Calculated properties

At the DFT (PBE) level, Mg5Zn2O7 [I4/mmm] shows an elastic constant C$_{13}$ of 106.5 GPa, an elastic constant C$_{33}$ of 259.3 GPa and an elastic constant C$_{44}$ of 120.9 GPa.
At the DFT (PBEsol) level, InAlO$_{3}$ [R3c, No. 161] shows an elastic constant C$_{13}$ of 92.41 GPa, an elastic constant C$_{33}$ of 251.0 GPa and an elastic constant C$_{44}$ of 93.67 GPa.
According to DFT (PBEsol), ZrMoC$_{2}$ [P4/mmm, No. 123] (constrained to the TaMoC$_{2}$ lattice) has an elastic constant C$_{13}$ of 146.4 GPa, an elastic constant C$_{33}$ of 809.3 GPa, an elastic constant C$_{44}$ of 179.1 GPa, a Poisson's ratio (Voigt–Reuss–Hill average) of 0.253, a polycrystalline longitudinal elastic wave velocity v$_{l}$ of 9.010 km/s and a polycrystalline shear wave velocity of 5.180 km/s.
According to DFT-LDA, ZrTiN$_{2}$ [P4/mmm, No. 123] has an elastic constant C$_{13}$ of 126.0 GPa, an elastic constant C$_{44}$ of 140.7 GPa, a Poisson's ratio (Voigt–Reuss–Hill average) of 0.246, a polycrystalline longitudinal elastic wave velocity v$_{l}$ of 8.957 km/s, a polycrystalline shear wave velocity of 5.198 km/s and an elastic-constant Debye temperature T$_{D}$ of 783.9 K.
According to rev-vdW-DF2, ScGaN$_{2}$ [R$\bar{3}$m, No. 166] has an elastic constant C$_{13}$ of 92.67 GPa, an elastic constant C$_{33}$ of 406.1 GPa, an elastic constant C$_{44}$ of 76.99 GPa, a Poisson's ratio (Voigt–Reuss–Hill average) of 0.294, a polycrystalline longitudinal elastic wave velocity v$_{l}$ of 7.719 km/s and a polycrystalline shear wave velocity of 4.168 km/s.
At the DFT (PBEsol) level, Pt2LiIn [P4/mmm] shows an elastic constant C$_{13}$ of 124.6 GPa, an elastic constant C$_{33}$ of 199.3 GPa, an elastic constant C$_{44}$ of 77.20 GPa, an orientationally averaged unscreened plasma frequency of 7.096 eV, a bare in-plane plasma frequency ω$_{p}$,ab of 6.695 eV and a Drude plasma frequency for light polarized along c of 7.838 eV.
At the DFT (PBEsol) level, Ga$_{2}$CS [R3m, No. 160] shows an elastic constant C$_{13}$ of 39.99 GPa, an elastic constant C$_{33}$ of 157.7 GPa and an elastic constant C$_{44}$ of 35.75 GPa.
At the DFT (PBEsol) level, LiRuN [P6$_{3}$mc, No. 186] shows an elastic constant C$_{13}$ of 38.48 GPa, an elastic constant C$_{33}$ of 86.80 GPa, an elastic constant C$_{44}$ of 22.14 GPa, a Poisson's ratio (Voigt–Reuss–Hill average) of 0.354, a polycrystalline longitudinal elastic wave velocity v$_{l}$ of 5.293 km/s and a polycrystalline shear wave velocity of 2.519 km/s.